## NbMoPt6 (space group P-6m2), [0001] axis strained by +2%, remaining dimensions unchanged
r²SCAN results
near-Fermi-level density of states (DOS, window half-width ≈ 0.2 eV): 0.519 states/eV per atom
ΔE vs. the undeformed cell: 7.849 meV per atom
tension-positive uniaxial stress: 8.040 GPa

## Hf2ZrSiO8 (space group C222)
r²SCAN results
ΔEf: -3.50 eV/atom